r2SCAN+rVV10 gives the neutral point defect Al_{Cr} (site 1 of 4) in Zr3Cr8Al in P3m1, #156 (36-atom cell, from the pure elements) a formation enthalpy of -0.86 eV. GGA-PBEsol predicts that a neutral K interstitial in KAs4O6Br in P6/mmm (36-atom cell, from the pure elements) has a formation enthalpy of 0.78 eV. r²SCAN predicts that the neutral point defect V_{N} (next to 3 Nb and 3 Y) in YNbN2 in Pnma, #62 (32-atom cell, from the pure elements) has a formation enthalpy of 3.26 eV. PET-OMat-S (machine-learned potential) gives a neutral Au vacancy (site 4 of 5) in Au5GaSn4 in P1 (30-atom cell, from the pure elements) a formation enthalpy of 0.47 eV.